Computed values

Fe3TiO6 (space group R3, No. 146) by r2SCAN → magnetic moment 0.40 Bohr magnetons per atom